DFT results

Formula & Case & Theory & Remark & Result \\
\hline
the gas-phase reaction SiH3OCH(CH2N(CH3)2)(CH3) → SiHOCH(CH2N(CH3)2)(CH3) + H2 & - & r2SCAN-D4//PBE0-D3(BJ) & the same calculation in ωB97M-V missed its lab check on main-group barriers & activation enthalpy of an individual reaction step at 298 K 235.8 kJ mol⁻¹ \\
the gas-phase protolysis WF6 + N2H4 → W(NH2NH)F5 + HF & - & ωB97M-V//ωB97X-D3(BJ) & this method missed its lab check on activation energies & activation enthalpy at 298 K relative to the separated reactants on the singlet surface 72.8 kJ mol⁻¹ \\
oxidative addition Rh(acac)(cod)(g) + H2(g) → RhH2(acac)(cod)(g) & acac: acetylacetonate, cod: 1,5-cyclooctadiene & ωB97M-V//ωB97X-D3(BJ) & this method missed its lab check on activation energies & activation enthalpy at 298 K relative to the separated reactants on the singlet surface 78.3 kJ mol⁻¹ \\
gas-phase reaction AsH2(OEt) → AsH + EtOH & - & r2SCAN-D4//PBE0-D3(BJ) & not checked against measurements; the products need a change of spin & single-step barrier height in enthalpy at 298 K 200.0 kJ mol⁻¹ \\
gas-phase reaction TiCp(OMe)3 + NH3 → TiCp(NH2)(OMe)2 + MeOH & - & CCSD(T)//PBE0-D3(BJ) & not checked against measurements; the barrier from the reactants' complex may be much higher & Δ‡H (one step, 298 K, from separated reactants) 62.8 kJ mol⁻¹ \\
the gas-phase reaction Si(iBu)F3 → SiHF3 + Me2C=CH2 & - & r2SCAN-D4//PBE0-D3(BJ) & not checked against measurements & single-step barrier height in enthalpy at 298 K 281.0 kJ mol⁻¹ \\
the gas-phase reaction Si(CH3)3(OC(CH3)(CHC(CH3)(O))) → Si(CH3)3(OH) + CH3C(O)CHCCH2 & - & ωB97M(2)//PBE0-D3(BJ) & the same calculation in ωB97M-V missed its lab check on main-group barriers & activation enthalpy of an individual reaction step at 298 K 310.0 kJ mol⁻¹ \\
gas-phase reaction TaCl5 + H2S → TaCl4(SH) + HCl & - & ωB97M-V//PBE0-D3(BJ) & not checked against measurements; the barrier from the reactants' complex may be much higher & Δ‡H (one step, 298 K, from separated reactants) 29.3 kJ mol⁻¹; ΔG‡ (298 K, 1 bar), one step, relative to separated reactants 74 kJ mol⁻¹; ΔG‡ (500 K, 1 bar), one step, relative to separated reactants 103 kJ mol⁻¹; ΔG‡ (700 K, 1 bar), one step, relative to separated reactants 132 kJ mol⁻¹ \\
gas-phase reaction MoF6 + cyclo[CH2SiH2CH2SiH2] → Mo(CH2SiH2CH2SiH2F)F5 & second reactant: a molecular model of a carbosilane ring of two Si; surface modeled: a low-k organosilicate & ωB97M-V//ωB97X-D3(BJ) & not checked against measurements & activation enthalpy at 298 K relative to the separated reactants on the singlet surface 121.8 kJ mol⁻¹ \\
gas-phase reaction H2O + SiF(OSiH3)3 → HF + Si(OH)(OSiH3)3 & second reactant: a molecular model of a fluoride; surface modeled: silica & CCSD(T)//ωB97X-D3(BJ) & not checked against measurements & activation enthalpy at 298 K relative to the separated reactants on the singlet surface 112.4 kJ mol⁻¹ \\
the gas-phase reaction SiF3(NHiPr) → SiF3(NH2) + propene & - & r2SCAN-D4//PBE0-D3(BJ) & not checked against measurements & single-step barrier height in enthalpy at 298 K 268.3 kJ mol⁻¹ \\
gas-phase reaction RuCp2 + Si(OH)4 → Ru(OSi(OH)3)Cp + CpH & second reactant: a molecular model of a silanol, in a model with no Si-H; surface modeled: silica & r2SCAN-D4//ωB97X-D3(BJ) & not checked against measurements; the saddle lies below the separated products & activation enthalpy at 298 K relative to the separated reactants on the singlet surface 157.0 kJ mol⁻¹ \\
gas-phase reaction SiCl3OH → SiCl2O + HCl & - & PBE0-D3(BJ)//ωB97M-V & the same calculation in ωB97M-V missed its lab check on main-group barriers; the saddle lies below the separated products & activation enthalpy of an individual reaction step at 298 K 248.0 kJ mol⁻¹ \\
the gas-phase insertion MoO2Cl2 + SiF2 → MoO2(SiClF2)Cl & - & r2SCAN-D4//ωB97X-D3(BJ) & the same calculation in ωB97M-V missed its lab check on activation energies; a lower saddle may exist & activation enthalpy at 298 K relative to the separated reactants on the singlet surface -4.5 kJ mol⁻¹ \\
the gas-phase protolysis WH2Cp2 + HCl → WH2CpCl + CpH & - & PBE0-D3(BJ)//ωB97X-D3(BJ) & the same calculation in ωB97M-V missed its lab check on activation energies; the saddle lies below the separated products; a far lower saddle may exist & activation enthalpy at 298 K relative to the separated reactants on the singlet surface 100.4 kJ mol⁻¹ \\
abstraction reaction RhCl(PF3)2 + CH3 → Rh(PF3)2 + CH3Cl in the gas phase & - & PW6B95-D3(BJ)//ωB97X-D3(BJ) & the same calculation in ωB97M-V missed its lab check on activation energies & enthalpy barrier at 298 K with respect to the free reactants on the doublet potential energy surface 13.5 kJ mol⁻¹ \\